Calculated properties

crystal  space group  system  theory  result  observed
GaAlP2  Cm  +2.4% uniaxial strain along [010]  PBEsol+D3  electron effective mass m* 0.33 m_e  -
CdZn3Se4  Pmm2  +3.6% biaxial strain in the (100) plane, other dimensions held  PBE  hole effective mass m_h* harmonically averaged over directions 0.170 m_e; mean in-plane normal stress in the tension-positive convention 3.877 GPa  -
In2O3  P-3m1  -  LDA  calculated minimum vertical band gap 0.660 eV  In2O3 (cubic, Ia-3): band gap = 2.8 eV
TaNbC2  Pmm2  -  PBE  formation energy -0.2 eV atom⁻¹  -